First-principles data

DFT-PBEsol gives a neutral N vacancy in Be2YN2Br (P-6m2) (24-atom cell) (remark: doubtful) a density of states within about 0.4 eV of the Fermi level of 0.268 states/eV per atom.